Crystal & Symmetry & Case & Method & Result \\
\hline
lithium calcium oxide Li$_2$CaO$_2$ & P$\bar{3}$m1 & gap: G0W0, wavelength: 193, thickness: 500 & r2SCAN with independent particles and G0W0's gap, at 193 nm & n at 193 nm (for ħω < direct E$_g$) 1.93; birefringence at 193 nm (if below the direct band gap) 0.011 \\
strontium scandium rhodium oxide Sr$_3$ScRhO$_6$ & R$\bar{3}$c & - & DFT (r2SCAN) & Wulff-averaged surface energy 1.24 J m⁻²; surface area fraction of the dominant form on the equilibrium crystal shape 50 %; equilibrium morphology flatness 1; elongation of the crystal's equilibrium form 1.61; sphericity (Wulff construction) 0.91; ΔE$_f$ (5 nm particle) -2.708 eV per atom \\